Simulation summary

AgAl3 in R-3m, (010) surface, 5.8 Å film by DFT-r2SCAN (remark: doubtful: it includes the strain energy of another functional's geometry) -> surface energy 0.96 J/m²
CoNi4 in C2/m, (001) surface, 15.7 Å film by DFT-r2SCAN -> density of states within about 0.2 eV of the Fermi level 1.178 states/eV per atom, spin polarisation near the Fermi level -75.94 %, largest spin moment on one atom 1.903 μB